DFT results

## GaMg₃Zn (space group C2/m)
r2SCAN results
Zn 3d electron count per atom (filled states): 10
occupied Zn 3d band center relative to the Fermi level: -7.66 eV
Ga 4s electron count per atom (filled states): 1.5
occupied Ga 4s band center relative to the Fermi level: -6.48 eV
Ga 4p electron count per atom (filled states): 3.5
occupied Ga 4p band center relative to the Fermi level: -2.80 eV

## TiNiSi-type LaPtSn
r2SCAN results
ρλ figure of merit along the worst transport axis: 30.1 ×10⁻¹⁶ Ω m²

## CaScSi2 (space group Amm2)
r2SCAN results
absorption cross section per particle volume (C_abs/V) for a small sphere immersed in water, 400 to 700 nm: 12 μm²/μm³
absorption cross section per particle volume (C_abs/V) for a small sphere immersed in water, 700 to 1350 nm: 8.2 μm²/μm³

## Pd2VAl (space group P4/mmm)
r2SCAN results
mean atomic spin moment of vanadium including its induced spin density: 2.37 Bohr magnetons